We ran r2SCAN+rVV10 shifted to the HSE06 gap on BaCaAg<sub>2</sub>As<sub>2</sub> [#164] and found that its n<sub>o</sub>(589 nm) is 4.20 and its refractive index n<sub>c</sub> at 589 nm is 3.96.
We ran r2SCAN meta-GGA on Sr2Au4Ge3Sb [P-4m2] and found that its Sr 4d partial density of states at the Fermi level per eV per Sr atom is 0.28, its Au 5d partial density of states at the Fermi level per eV per Au atom is 0.12, its Ge 4s partial density of states at the Fermi level per eV per Ge atom is 0.056, its Ge 4p partial density of states at the Fermi level per eV per Ge atom is 0.52, its Sb 5s partial density of states at the Fermi level per eV per Sb atom is 0.096 and its Sb 5p partial density of states at the Fermi level per eV per Sb atom is 0.34.
We ran r2SCAN meta-GGA on Zr2CoGe2 [C2/m] and found that its heat of formation is -0.8 eV/atom.
When KLi2Bi3Se6 [C2/m] is calculated with r2SCAN+rVV10, the VBM-referenced center of mass of the occupied Se 4p partial DOS is -1.83 eV.
We ran r2SCAN meta-GGA on Ag<sub>2</sub>NiO<sub>2</sub> [#12] and found that its n(Ag 4d) per atom summed over filled states is 9.8, its occupied Ag 4d band center relative to the Fermi level is -4.21 eV, its n(Ni 3d) per atom summed over filled states is 8.1, its occupied Ni 3d band center relative to the Fermi level is -2.89 eV, its n(O 2p) per atom summed over filled states is 5.0 and its occupied O 2p band center relative to the Fermi level is -4.44 eV.
When La<sub>5</sub>YP<sub>6</sub> [#12] is calculated with r2SCAN+rVV10, the wavelength of the reflectance dip is 480 nm and the reflectance at the dip is 30 %.
We ran r2SCAN+rVV10 on Tl<sub>2</sub>CN<sub>2</sub> [#2] and found that its n(N 2p) per atom summed over filled states is 3.9 and its VBM-referenced center of mass of the occupied N 2p partial DOS is -3.85 eV.
When La<sub>6</sub>OsO<sub>12</sub> [#148] is calculated with r2SCAN shifted to the HSE06 gap, the theoretical absorption edge offset above E<sub>g</sub> is 0.06 eV, the direct absorption edge (α = 10 μm⁻¹) is 3.38 eV, the direct-transition absorption coefficient α(589 nm) is 0.00 per μm and the photovoltaic efficiency limit of a 0.5 μm film from direct optical transitions is 11.5 %.
When C<sub>12</sub>H<sub>15</sub>ClFN [#4] is calculated with HSE06 hybrid DFT, the theoretical smallest direct gap is 5.28 eV and the theoretical band gap including spin-orbit coupling is 5.12 eV.
When Na3Cd2IrO6 [C2/m] is calculated with r2SCAN meta-GGA, the rigidity modulus is 46.7 GPa, the Young's modulus of elasticity is 120 GPa, the Poisson's ratio is 0.28, the ρ is 6.53 g/cm³, the incompressibility K is 90.3 GPa and the universal elastic anisotropy index is 0.29.
When SrAl2Ge2O8 [P-3] is calculated with r2SCAN meta-GGA, the VB1–VB2 splitting is 0.08 eV.
We ran r2SCAN shifted to the HSE06 gap on GaNbO<sub>4</sub> [#30] and found that its a-axis refractive index at 589 nm is 2.30, its refractive index n along [010] at λ = 589 nm is 2.30 and its refractive index n<sub>c</sub> at 589 nm is 2.13.